First-principles data

BaSrLaMnSiHF₄ (R3m, no. 160); r²SCAN; bulk modulus B0: 63 GPa
brookite TiO₂; HSE06; computed bandgap: 3.87 eV [experiment: band gap 3.0 eV (brookite)]
Zn₃CrN₄ (I4̄2m, no. 121); r²SCAN; bulk modulus B0: 170 GPa
Nb₂Mn₃Te (C2, no. 5), double counting: fixed, bands: r2scan, kelvin: 600; r²SCAN+DMFT at 600 K with a fixed double counting, paramagnetic; charge gap of the paramagnetic DMFT solution: 0.0 eV; maximum persistent local magnetic moment along one axis in the paramagnetic state (DMFT): 1.80 Bohr magnetons; maximum DMFT instantaneous local moment √⟨m_z²⟩: 2.60 Bohr magnetons
CoC4 (P-3m1); r²SCAN+rVV10; mass density: 3.93 g/cm3; energy relative to the most stable decomposition products: 20 meV atom⁻¹; energy of cohesion: 7.15 eV per atom
Lu₂Mn₃Si (R3̄m, no. 166); r²SCAN; volume: 17.7 A^3/atom
Mn2Fe3Ga (P-3m1); r²SCAN; volume: 12.2 A^3/atom
(100) CaCo₄N₄ surface (I4/m, no. 87); r²SCAN; work function: 5.03 eV
Y₂MnNi₂ (Cmce, no. 64); r²SCAN; volume: 18.9 A^3/atom
AlMo₄N₅ (Cmcm, no. 63); r²SCAN; volume: 9.8 A^3/atom
Th₂Se₃ (P4̄m2, no. 115); r²SCAN; bulk modulus B0: 89 GPa
rock-salt MgSe (Fm-3m); diffusion Monte Carlo on cohesion (with LDA's fixed nodes, against r²SCAN); cohesive energy correction ΔE_coh from diffusion quantum Monte Carlo: -0.04 eV per atom